DFT results

Calculations on the (11-20) BaAgZn2 surface (R3m) (4.5 Å film) with HISS (remark: doubtful: it includes the strain energy of another functional's geometry) yield a surface energy per unit area of 0.64 J/m2. Calculations on the (010) Sr2FeTaO6 surface (P21/c) (8.4 Å film) with GGA-PBEsol (remark: not the ground state) yield a surface energy per unit area of 1.17 J/m2. With GGA-PBEsol, we obtain for the (001) Sc2Zr2N3 surface (C2/m) (5.4 Å film) a surface energy per unit area of 2.19 J/m2. With PBEsol+D3, we obtain for the (11-20) MgCu2Se2 surface (R-3m) (7.8 Å film) a surface energy per unit area of 0.94 J/m2. Calculations on the (11-20) NaAcTe2 surface (R-3m) (7.1 Å film) with r²SCAN yield a surface energy per unit area of 0.65 J/m2. With HISS, we obtain for the (001) Mg6Pt5Ag surface (P2/m) (13.7 Å film) (remark: doubtful: it includes the strain energy of another functional's geometry) a surface energy per unit area of 1.31 J/m2. With WC, we obtain for the (110) TiRuRhAl surface (F-43m) (8.5 Å film) (remark: doubtful: it includes the strain energy of another functional's geometry) a surface energy per unit area of 2.59 J/m2. Calculations on the (010) PdPt3Ge2 surface (Pmc21) (15.2 Å film) with r²SCAN yield a surface energy per unit area of 1.22 J/m2. With r²SCAN, we obtain for the (11-20) MgGa surface (P-6m2) (7.9 Å film) a surface energy per unit area of 0.66 J/m2. Calculations on the (10-10) MnFeAs surface (P-62m) (5.4 Å film) with GGA-PBEsol yield a surface energy per unit area of 1.94 J/m2. Calculations on the (100) RuCo2Ni2 surface (C2/m) (3.6 Å film) with GGA-PBEsol yield a surface energy per unit area of 2.74 J/m2. Calculations on the (10-10) surface of ScZr2Zn6 (P6/mmm) (6.4 Å film) with DFT-LDA (remark: doubtful: it includes the strain energy of another functional's geometry) yield a surface energy per unit area of 1.94 J/m2.